First-principles data

1. OH-terminated α-cristobalite SiO2(101) with 4.9 single Si-OH groups per nm², band of the antisymmetric In-C stretch of CH3 bonded to In (one mode per cell) at the reacting site after the step Hf-O-H* + InMe3 → Hf-O-InMe2* + CH4 (earlier: HfCl4 binds at O-H and loses Cl as HCl, then H2O replaces the grafted group's Cl with OH, releasing HCl (three times)), slab model with a cell area of 1.6 nm²: r2SCAN+rVV10 (remark: such values missed their lab check in r2SCAN+rVV10; the product may have lower forms) harmonic vibrational frequency 540 cm-1, vibrational wavenumber in the harmonic approximation with hydrogen exchanged for deuterium 495 cm-1